Calculated properties

* CaAl2C2 (P2/m, #10): PBE shortest distance between two atoms 1.924 Å
* GeCSi14 (Pm, #6): PBE energy of formation 0.10 eV/atom
* Mg3Cd, (111)-oriented film, with a thickness of about 13 Å: RPBE density of states within about 0.2 eV of the Fermi level 0.432 states/eV per atom
* RhNiPb4 (I422, #97): PET-OMat-S (machine-learned potential) shear modulus (Hill average) 20.99 GPa, Young's modulus (Hill average) 57.19 GPa, elastic constant C11 102.9 GPa, elastic constant C12 53.62 GPa, elastic constant C13 50.79 GPa, elastic constant C33 105.9 GPa
* CdZnS2 (P-4m2, #115), neutral zinc-on-cadmium antisite, relative to the pure elements, supercell of 32 atoms: PET-OMat-S (machine-learned potential) defect formation energy -0.31 eV
* WPb2 (0001) (P6_222, #180), 7.6-Å-thick slab: LDA (remark: doubtful: it includes the strain energy of another functional's geometry) surface energy 0.99 J/m2
* reidite (zirconium(IV) silicate) (I4_1/a, #88), (001) slab, 5.3-Å-thick slab: LDA ionization energy 7.69 eV
* SnSSe (C2/m, #12), 2D slab, number of layers: 1: CHGNet 0.3.0+D3(BJ) (machine-learned potential) cleavage energy 0.39 J/m2
* K5NaSb2O8 (P2, #3): PBEsol lattice constant a 5.651 Å, lattice constant b 7.426 Å, lattice constant c 6.303 Å, β of the conventional cell 105.3 °
* Ti2PtAu (P4/mmm): PBEsol (remark: doubtful) mean Fermi velocity 3.269 10⁵ m/s
* CaZnO2 (R-3m, #166): BLYP+D3 calculated smallest direct gap 2.513 eV
* hexagonal tungstia (11-20) (P6/mmm, #191), 5.0-Å-thick slab: MACE-MPA-0 (machine-learned potential) surface energy 1.50 J/m2
* InGaAl2P4 (P-42m), neutral In vacancy, 32-atom cell, from the pure elements: PBE defect formation energy 4.15 eV
* Ge2SbGaTe5 (P3m1, #156), neutral vacancy on the antimony sublattice, 36-atom simulation cell: LDA (remark: doubtful) density of states within about 0.4 eV of the Fermi level 0.424 states/eV per atom
* C (Fd-3m), (110) surface, 13.8 Å film, hydrogen-capped: r2SCAN calculated band gap 2.41 eV; vs experimental value: bulk C (diamond, Fd-3m): band gap = 5.4 eV (300 K)
* CuAlNCl (P3m1): PBE calculated smallest direct gap 1.972 eV
* nickel (001), 3.5-Å-thick slab: PBEsol work function 5.15 eV; vs experimental value: work function = 5.22 eV ((001) face)
* La3AgSiS7 (P6_3, #173), substitutional phosphorus impurity at the sulfur site (site 1 of 3), dopant: P, 3.57%: PBE lattice constant a 10.48 Å, lattice constant c 5.856 Å, mean distance from the doped site to its nearest neighbour 2.183 Å, change in volume per atom 0.216 %
* BiSbTe3 (R3m, #160), 2D slab, 3 layers thick: PBE+D3(BJ) (remark: doubtful) electron affinity 4.45 eV
* FeCu5PtNi (Amm2, #38): r2SCAN mean distance from Cu to its 12 nearest neighbours 2.576 Å
* Y3In2Al2GaN8 (Cm, #8), neutral vacancy on the nitrogen sublattice (next to 2 Al, 1 Ga and 3 Y), 32-atom simulation cell: r2SCAN calculated widest gap near the Fermi level 0.800 eV, calculated gap between filled and empty levels 0.000 eV
* PdNi5Al6 (C2/m, #12): LDA density of states within about 0.4 eV of the Fermi level 0.401 states/eV per atom
* CuAl4 (001) (C2/m, #12), 11.9-Å-thick slab: PBE+D3 density of states within about 0.2 eV of the Fermi level 0.395 states/eV per atom
* B20 cobalt monogermanide (P2_13, #198): WC (remark: doubtful: it includes the strain energy of another functional's geometry) energy of formation -0.28 eV/atom